Simulation summary

With HSE06-D3(BJ)//r2SCAN+rVV10, we obtain for the reaction AlBr* + 2 F* → Al vacancy + AlF2Br(g) at a top Al atom (originally bonded to 5 F) on α-AlF3(01-12), 5c site (in-plane supercell area: 1.92 nm2) (remark: not checked against measurements; a state may be metastable) an energy to desorb the etch product of 4.41 eV. With rev-vdW-DF2//r2SCAN+rVV10, we obtain for the reaction Al(TMEDA)* + 3 F* → Al vacancy + AlF3(TMEDA)(g) (TMEDA = tetramethylethylenediamine) at a top Al atom (originally bonded to 2 O and 2 F) on amorphous Al2O3 with 7.2×10¹⁴ F atoms/cm² (in-plane supercell area: 1.11 nm2) (remark: not checked against measurements; one patch of a glass that a learned potential made; the surface is metastable, as it has a lower form) an energy to desorb the etch product of 2.71 eV. Calculations on the reaction Hf(HCOO)* + 3 F* → Hf vacancy + HfF3(HCOO)(g) at a top Hf atom (originally bonded to 5 F and 1 O) on amorphous HfO2 with 6.7×10¹⁴ F atoms/cm² (in-plane supercell area: 1.19 nm2) with HSE06-D3(BJ)//r2SCAN+rVV10 (remark: not checked against measurements; one patch of a glass that a learned potential made; the surface is metastable, as it has a lower form) yield an energy to desorb the etch product of 4.40 eV.